Computed values

crystal; symmetry; case; method; remark; result
dissociation of adsorbed Si3H8 into adsorbed SiH3SiHSiH3 and H on the I-covered, Si-terminated Mo3Si(110) surface (5.9 I nm⁻²); -; cell cross-section 1.35 nm^2; optB88-vdW//rev-vdW-DF2; "the same calculation in rev-vdW-DF2 missed its lab check on clean surfaces' barriers; the layer rearranges into a higher form than its reference, and a lower one may exist"; transition-state energy relative to the gas-phase reactant 0.79 eV
Ge; Fd-3m; ordered alloy with Se on 1 of 16 Ge sites, neutral Ge15Se cell of symmetry F-43m, in tension along [111], other stresses relaxed; HSE06 on r²SCAN geometries; on a coarse k-mesh that may miss the band edges; bandgap between the highest occupied and lowest unoccupied states at the maximum of the r2SCAN stress–strain curve (zero if the guest species contributes free carriers) 0.00 eV
pristine titanium (0001) substrate; -; "surface Ti atom (bonded to H and 9 Ti, and to C and Si of the adsorbate; 0.3 Å below the adsorbate-free surface's top heavy atom; one of 2 alike) beside reacted SiMe3Cl (split into C3H7Si (on Ti), 2 × H (on Ti) and Cl (on Ti)), coverage = 0.84/nm2"; r²SCAN on r²SCAN+rVV10 geometries; other products may be lower; "ground-state Bader charge of Ti 0.11 e; Ti Bader charge (core-hole state, incl. hole charge) -0.49 e"
hydroxylated wurtzite ZnO(0001), with 5.6 bridging OH per nm²; -; "surface Zn atom (bonded to 3 O, and to Cl of the adsorbate; 1.5 Å below the adsorbate-free surface's top heavy atom) beside intact adsorbed SiH2Cl2, coverage 0.92 per nm²"; r²SCAN ΔSCF on r²SCAN+rVV10 geometries; "its lab check passed, but had no case like this; the slab has an unscreened polarization field; the slab's own field lowers the top's lines by roughly 0.2 eV against the substrate's; at best metastable, as a reacted form is lower; a bond of the surface opens"; "binding energy offset of the zinc 2p3/2 photoemission peak from the substrate's own peak 0.45 eV; ΔBE_initial(Zn 2p3/2) vs. substrate peak 0.43 eV"
reactant complex of the gas-phase abstraction Cu(iPr-amd) + O → Cu(CH3CH(CH3)NC(CH2)NCH(CH3)CH3) + OH; -; "triplet; iPr-amd: N,N'-diisopropylacetamidinate"; r²SCAN-D4//ωB97X-D3(BJ); not checked against measurements; enthalpy minus the summed enthalpies of the isolated reactants, all at 298 K -326.4 kJ/mol
wurtzite GaN; P63mc; Fe on Ga's site next to Sc on Ga's site, charge +1, spin 2, about C1 symmetry; DD-PBE0 on HSE06 geometries; -; "combined contribution of all iron atoms to the net spin magnetisation 3.61 electrons; combined contribution of all gallium atoms to the net spin magnetisation 0.13 electrons; combined contribution of all nitrogen atoms to the net spin magnetisation 0.26 electrons; combined contribution of all scandium atoms to the net spin magnetisation 0.00 electrons"
alpha-alumina; -; Mg_Al, net spin moment: 2 μB for charge +1, 1 μB for charge 0; DFT-HSE06; "the carrier changes its orbital on the way; from an extrapolated curve; such barriers missed their lab check, and real ones can be far lower"; "classical hole trapping barrier from configuration-coordinate potential energy curves, defect charge 0 before capture 0.20 eV; Marcus hole-capture barrier, q = 0 0.21 eV"
the reactant complex of the gas-phase protolysis Ti(NH2)F3 + NH3 → Ti(NH2)2F2 + HF; -; singlet; ωB97X-D3(BJ); -; "H–F distance (bond formed in the reaction) 2.74 angstrom; Mayer bond order of the H–F bond formed in the reaction 0.00"